When In-doped BaZrO₃ perovskite with 1 In on Zr sites and 1 interstitial hydrogen per 8 f.u. (Pm-symmetry configuration, lowest in energy of those found, stress σ = 0) is calculated with r2SCAN+rVV10 (remark: not checked against measurements), the Zr effective coordination number is 6, the Δr_max(Zr) from the ideal site is 0.11 Å, the average bond length at the In sites is 2.145 Å, the min. In bond length is 2.079 Å, the In effective coordination number is 5.9 and the Δr_max(In) from the ideal site is 0.11 Å.